First-principles data

Task: estimate the rev-vdW-DF2 result for the (101) surface of NiSi (Pnma) (outer planes as cut: Ni/Ni/Si/Si at depths of 0.0/0.1/0.2/0.8 Å, axes: 5.2 × 3.4 × 5.6 Å) (remark: not checked against measurements).
Answer: work function 5.0 eV
In experiments on NiSi (Pnma), the work function is 4.84 eV (approximate value).

Task: estimate the r²SCAN ΔSCF result for the Ga_{Zn}–Mg_{Zn} complex in IGZO (P2/m) (Ga and Zn ordered in rows, charge +1, atom: Ga with 5 O at 1.86 to 2.25 Å, part of the defect) (remark: such values missed their lab check, which had only other elements).
Answer: core-level Ga 2p binding-energy shift (relative to the perfect crystal) 0.63 eV, initial-state part of the Ga 2p shift (relative to the perfect crystal) 0.61 eV and final-state (screening) part of the Ga 2p shift (relative to the perfect crystal) 0.02 eV

Q: What does r²SCAN-D4//ωB97X-D3(BJ) give for the gas-phase dissociation MoO2MeCl → Mo(O)MeCl + O (remark: not checked against measurements)?
A: The bond dissociation energy at 0 K is 6.71 eV.

Task: estimate the ωB97M(2) with measured sublimation enthalpies and rev-vdW-DF2's formation energy of the solid result for the reaction WOCl4(g) + 5/3 Si3H8(g) → WSi2(s) + 2 SiCl2(g) + SiO(g) + 20/3 H2(g) (remark: the same calculation in ωB97M-V missed its lab check).
Answer: reaction enthalpy at 298 K 0.25 eV